harmonic transition-state theory on optB88-vdW//rev-vdW-DF2 gives Ti(CH3)(NH2)Cl3(a) → Ti(NH2)Cl3(a) + CH3(a), TiN(100), N/Ti termination (remark: the same calculation in rev-vdW-DF2 missed its lab check on barriers) a log10 k_fwd (s⁻¹) at 200 °C of 0.9, a log10 k_fwd (s⁻¹) at 300 °C of 2.8, a log10 k_fwd (s⁻¹) at 400 °C of 4.2 and a log10 k_b (s⁻¹ per site, unit coverages) at 300 °C of -1.6.

LAK with a full core hole on r²SCAN geometries predicts that an O atom (neighbours Zn at 1.99 Å (which has 4 O), Ga at 2.10 Å (6 O), In at 2.16 Å (6 O), In at 2.23 Å (5 O)) in amorphous phase of In-Ga-Zn-O with 4:1:1 cation stoichiometry (defect-free, melt-quenched sample 4, broadened by 1 eV, energy scale aligned to the experimental peak of ZnO) (remark: such values missed their lab check; a learned potential made the glass) has an oxygen K-edge photoabsorption onset (defined by σ reaching 0.25 Mb) of 531.67 eV, an O K-edge XAS intensity-weighted average energy (IWAE, 528–548 eV) of 538.16 eV, a 1st peak energy in O K-XANES (of 2 peaks) of 534.3 eV and an energy position of oxygen K-edge XANES peak 2 of 2 of 539.7 eV.

scalar-relativistic ωB97M-V predicts that an isolated pair of neutral P and Cd atoms (lowest electronic state found, relative to the separate atoms) (remark: not checked against measurements) has an interaction potential at an internuclear distance of 2 Å of 1.164 eV, an interaction potential at an internuclear distance of 2.2 Å of 0.312 eV, an interaction potential at an internuclear distance of 2.4 Å of -0.160 eV and an interaction potential at an internuclear distance of 2.6 Å of -0.279 eV.

HSE predicts that Ag on Pb's site in PbZrO3 (Pbam) (on the 4h site with 8 O neighbours at a mean 2.73 Å) (remark: a charge may not be stable) has a lowest charge state that is stable of -3 e.